DFT results

Task: estimate the PBE result for ZrCoH₃ (Cmcm).
Answer: N(E) within ~0.2 eV of EF 0.375 states/eV per atom, spin polarisation near the Fermi level 2.19 % and largest local spin magnetic moment μ_spin 0.631 μB

Q: What does PBE give for the (1 0 0) surface plane of delta-NbNi₃ (8.5 Å slab)?
A: The N(E) within ~0.2 eV of EF is 0.745 states/eV per atom.